Calculated properties

Compound, Space group, Case, Functional, Remark, Result, expt.
Ir3Ru, Pmmm, -, DFT (LDA), -, volume 13.6 Å³ per atom, -
InMoO4, Cmmm, -, PBEsol+SOC, -, magnetic moment 0.17 μB per atom, -
chalcopyrite copper aluminum telluride, -, +3% biaxial strain in the (100) plane, DFT (r2SCAN), -, computed band gap 1.42 eV, "unstrained CuAlTe2 (chalcopyrite, I-42d): band gap = 2.06 eV (300 K)"
Al6As4GaP3, R3m, -, SCAN, -, computed band gap 1.48 eV, -
Mo3S6Te2W, P3m1, -, r2SCAN+rVV10, without LO-TO splitting, highest zone-center phonon 459 cm⁻¹, -
GePb, Imm2, -, hybrid DFT (HSE06), -, computed band gap 0.00 eV, -
MoN2Zr, Pmmn, -, DFT (PBEsol), -, density of states within about 0.2 eV of the Fermi level 0.533 states/eV per atom, -
CaMgO2, R3m, at 4 GPa, DFT (PBEsol), -, lowest optical phonon at the zone centre (negative if imaginary) 101.3 cm⁻¹; mean electronic relative permittivity 3.337; long-wavelength refractive index (mean over directions) 1.827; birefringence (extraordinary less ordinary index) -0.048, -
BaOs2O6, P-31m, -, SevenNet-l3i5 (machine-learned potential), -, lowest optical phonon at the zone centre (negative if imaginary) 80.02 cm⁻¹, -
Cd4MgO5, I-4, -1.5% uniaxial strain along [001], DFT (PBEsol), -, volume 15.1 Å³ per atom, -
NaMgSb, P4/nmm, -, DFT (PBEsol), -, formation energy -0.51 eV per atom, -
FeNi9V2, Immm, -, DFT (r2SCAN), -, volume 10.9 Å³ per atom, -
CuLaP, I4_1md, -, DFT (r2SCAN), -, formation energy -1.11 eV per atom, -
As3Ba2In2PSr, Cm, -, DFT (r2SCAN), -, formation energy -1.04 eV per atom, -
Hf4RhZn, P4/mmm, +2% biaxial strain in the (001) plane, r2SCAN+SOC, -, "density of states within about 0.2 eV of the Fermi level 0.562 states/eV per atom; energy relative to the unstrained cell 9.149 meV/atom; mean in-plane stress, positive in tension 3.839 GPa", -
CaScAu2Ga2, P-3m1, -, PET-OMAD-S (machine-learned potential), -, shear modulus (Hill average) 37.95 GPa; Young's modulus (Hill average) 96.97 GPa; elastic constant C11 178.5 GPa; elastic constant C12 76.99 GPa; elastic constant C13 33.97 GPa; elastic constant C33 79.35 GPa, -
N3W2Zr, R32, on the lattice of TiW2N3, DFT (PBEsol), -, resistivity from phonons at 300 K (in the basal plane) 19.68 μΩ cm; resistivity from phonons at 300 K (along c) 28.48 μΩ cm; electron-phonon coupling constant λ 0.451; electrons' mean free path at 300 K 6.326 nm, -
ILaLiN, R3m, -, DFT (PBEsol), -, static dielectric constant 13.7, -
Cs4K3RbTe4, P-43m, -, DFT (PBEsol), -, bulk modulus 12 GPa, -
AlGaYZn2, Imm2, -, DFT (r2SCAN), -, volume 18.0 Å³ per atom, -
CdO6PtSn2, Cmmm, at 1.5 GPa, OFR2, -, volume 12.5 Å³ per atom, -
KSe2Y, P-3m1, -, DFT (r2SCAN), -, volume 29.5 Å³ per atom, -
GaNiTi, P-62m, +0.5% biaxial strain in the (10-10) plane, hybrid DFT (HSE06), -, computed band gap 0.00 eV, -
CdSSe2Zn2, Cm, -, PET-MAD-S 1.6 (machine-learned potential), -, formation energy -0.86 eV per atom, -
AgGaO8Se2, C2/m, -, DFT (PBEsol), -, formation energy -0.83 eV per atom, -
CaMgRb2Sb2, P-4m2, -, optB88-vdW, doubtful: it includes the strain energy of another functional's geometry, formation energy -0.85 eV per atom, -
LaNiO4, P-1, -, DFT (PBEsol), -, density of states within about 0.2 eV of the Fermi level 0.520 states/eV per atom; spin polarisation near the Fermi level -78.67 %; largest spin moment on one atom 0.517 μB, -
HfInTe2, R-3m, -, DFT (PBEsol), -, "elastic constant C44 -0.29 GPa; Drude plasma energy (mean over directions) 4.487 eV; Drude plasma energy (in the basal plane) 5.062 eV; Drude plasma energy (along c) 3.026 eV; resistivity times mean free path, ρλ (mean over directions) 16.25 10⁻¹⁶ Ω m²; resistivity times mean free path, ρλ (in the basal plane) 12.99 10⁻¹⁶ Ω m²", -
CrN2W, Pmm2, -, SCAN+rVV10, -, density of states within about 0.2 eV of the Fermi level 0.621 states/eV per atom; mean Fermi velocity 3.330 10⁵ m/s, -
SiZn3, Cmmm, -, DFT (r2SCAN), -, volume 14.6 Å³ per atom, -
InS4Zr2, P2/m, -, hybrid DFT (HSE06), -, density of states within about 0.2 eV of the Fermi level 0.318 states/eV per atom, -
AlGa3P2Sb2, P3m1, -, hybrid DFT (HSE06), doubtful: it includes the strain energy of another functional's geometry, formation energy -0.33 eV per atom, -